Calculated properties

Within ωB97M-V//PBE0-D3(BJ), the gas-phase reaction Zr(OH) → Zr + OH (remark: not checked against measurements; spin-orbit coupling is treated only roughly; a ground state's spin is unsure) is found to have a bond dissociation enthalpy, ΔH_298 of 503.7 kJ/mol, a Δ<sub>r</sub>G (298 K, 1 bar) of 470 kJ/mol, a Δ<sub>r</sub>G (500 K, 1 bar) of 447 kJ/mol and a Δ<sub>r</sub>G (700 K, 1 bar) of 424 kJ/mol.
Within RPBE//rev-vdW-DF2, HCOO on Ru(10-15) (1.35 nm² cell) (remark: a forced packing, past saturation) is found to have a coverage-dependent average formation energy per adsorbate, θ = 11.8 nm⁻², relative to H<sub>2</sub>O, CH<sub>4</sub> and H<sub>2</sub> in the gas phase of 2.84 eV.
Nd-doped polar orthorhombic HfO<sub>2</sub> (Pca2₁) with Nd on 6.25% of cation sites and charge-compensating vacancies on 1.56% of O sites ((111) film at 0% biaxial strain, one quasi-random Hf30Nd2O63 cell, single domain, axis 1 the long one and 3 along the polarization as counted from fluorite) was studied in r²SCAN (remark: not checked against measurements), where its d<sub>33</sub>,eff of a clamped film along the film normal equals -2.90 pm/V.
Within r2SCAN+rVV10, an unsupported (110) nanosheet of 10 cation layers taken from cubic rock-salt MgO (Fm-3m) (2×2 cell, with 1 H2O taken up on each face per 50 Å² cell) (remark: not checked against measurements) is found to have an effective coordination number in cation layer 1 from the surface, averaged over both faces of 4.2, an effective coordination number in cation layer 2 from the surface, averaged over both faces of 5.9, an effective coordination number in cation layer 3 from the surface, averaged over both faces of 6.0, an effective coordination number in cation layer 4 from the surface, averaged over both faces of 6.0 and an effective coordination number in cation layer 5 from the surface, averaged over both faces of 6.0.
Within r2SCAN with semicore states, an O atom (bonded to 1 In, 1 Ga and 1 Zn at 1.82 to 2.11 Å) in a-InGaZnO<sub>4</sub> cooled at a rate of 270 × 10¹² K/s (defect-free, quenched sample 5) (remark: such values missed their lab check; a learned potential made the glass) is found to have a ¹⁷O QCC (C_Q) of 4.75 MHz.
Within PBE0-D3(BJ)//ωB97X-D3(BJ), the gas-phase dissociation ZnEt(iPr) → ZnEt + iPr (remark: not checked against measurements) is found to have a BDE(0 K) of 2.42 eV.
Within CCSD(T)//PBE0-D3(BJ), the gas-phase reaction SiH3Cl + H2O → SiH3(OH) + HCl (remark: not checked against measurements; the barrier from the reactants' complex may be much higher) is found to have a one-step enthalpic barrier at 298 K, measured from the isolated reactants of 89.0 kJ/mol.
Randomly distributed Si_W substitutional defects in W in Im-3m (6.0 per 100 lattice sites) was studied in r2SCAN on PBEsol geometries, where its rough proportion of the projected density of states (PDOS) at the Fermi energy due to tungsten equals 99 % and its rough proportion of the projected density of states (PDOS) at the Fermi energy due to silicon equals 1 %.
An O atom (bonded to 4 In; 2.89 Å from the defect) at interstitial H (charge -1; as a hydroxyl; nearest metals Ga at 2.4 Å, In at 2.6 Å, In at 2.6 Å, Ga at 2.8 Å and In at 2.9 Å) in amorphous In-Ga oxide (In:Ga = 2:1) was studied in r²SCAN (remark: such values missed their lab check; a learned potential made the glass; metals trap two of the electrons, and in HSE06 such forms are almost never as stable as charge +1), where its ¹⁷O QCC (C_Q) equals -2.20 MHz and its quadrupolar asymmetry parameter η<sub>Q</sub> equals 0.43.
Within r2SCAN+rVV10, monoclinic (P21/c) ZrO2 with Se on 1.56% of the anion sites (stress-free, Zr32O63Se cell) is found to have an average QTAIM atomic charge of Zr of 2.67 e, an average QTAIM atomic charge of O of -1.34 e and an average QTAIM atomic charge of Se of -1.02 e.
Within r²SCAN, an O atom (bonded to 1 In, 2 Ga and 1 Zn; 3.22 Å from the defect) at an O vacancy (charge +2; the missing O was bonded to 1 Ga and 3 Zn; nearest metals Zn at 2.2 Å, Zn at 2.4 Å, Ga at 2.7 Å, Zn at 2.9 Å and In at 3.5 Å) in amorphous In-Ga-Zn oxide (In:Ga:Zn = 1:2:1) (remark: such values missed their lab check; a learned potential made the glass) is found to have a ¹⁷O QCC (C_Q) of 1.53 MHz and a quadrupolar asymmetry parameter η<sub>Q</sub> of 0.14.
Within PBE0-D3(BJ), the gas-phase reaction Hf(NEt2)(OMe)3 → Hf(NHEt)(OMe)3 + C2H4 is found to have a modulus of the imaginary harmonic frequency of the transition structure of 912 1/cm, a d<sub>TS</sub>(C-H), breaking bond of 1.727 Å, a d<sub>TS</sub>(N-C), breaking bond of 1.545 Å and a forming N-H bond length in the transition state of 1.143 Å.
Within LAK on r2SCAN geometries, an O atom (neighbours Zn at 1.94 Å (which has 4 O), Zn at 1.96 Å (4 O), Zn at 2.04 Å (4 O), Zn at 2.05 Å (4 O); H at 2.23 Å; 2.23 Å from the defect) at interstitial H (charge 0; as H on metal; nearest metals Zn at 1.7 Å, In at 2.1 Å, Zn at 2.4 Å, Zn at 2.9 Å and In at 3.0 Å) in amorphous In-Zn-O with In:Zn = 1:1 (remark: a learned potential made the glass; the structure isn't a minimum in HSE06; this form is never the stable one in HSE06) is found to have a s-orbital spin population in the atom's PAW sphere of 0.006 electrons and a p-orbital spin population in the atom's PAW sphere of 0.125 electrons.
Within PBE0-D3(BJ)//ωB97X-D3(BJ), the reaction SiF<sub>4</sub>(NH<sub>3</sub>)(g) + e⁻ → SiF<sub>4</sub>(g) + NH<sub>3</sub>⁺(g) + 2e⁻ (remark: not checked against measurements) is found to have a 0 K thermochemical limit for the reaction of 10.36 eV.
an isolated K⁰–Ti⁰ atom pair (lowest electronic state found) was studied in scalar-relativistic r2SCAN, where its HOMO energy at 1.1 Å equals -4.09 eV, its HOMO energy at 1.2 Å equals -3.63 eV, its HOMO energy at 1.3 Å equals -3.37 eV, its HOMO energy at 1.4 Å equals -3.15 eV, its HOMO energy at 1.5 Å equals -2.99 eV and its HOMO energy at 1.6 Å equals -2.93 eV.
CaCd2 in Imma (r2SCAN structure, axes a < b < c) was studied in r2SCAN+SOC + Boltzmann transport with a constant relaxation time (remark: the same calculation in r2SCAN missed its lab check on Hall coefficients for a constant mean free path; a component's sign depends on the scattering that is assumed), where its ordinary R<sub>H</sub> at 295 K (H ∥ a, low-field limit, negative if electron-like) equals 0.197 ×10⁻¹⁰ m³/C, its ordinary Hall coefficient R<sub>0</sub> at 295 K in a weak field parallel to b (negative for electron-like carriers) equals 3.27 ×10⁻¹⁰ m³/C, its low-field ordinary R<sub>H</sub> (295 K, H ∥ c) equals 0.660 ×10⁻¹⁰ m³/C and its orientationally averaged weak-field ordinary Hall coefficient at 295 K equals 1.38 ×10⁻¹⁰ m³/C.